Calculated properties

* LaY2TiO (lanthanum yttrium titanium oxide) (P4/mmm): DFT-LDA E_f -1.18 eV atom⁻¹
* Zr2FeAl3 (R-3m): MVS net spin moment 0.33 μB/atom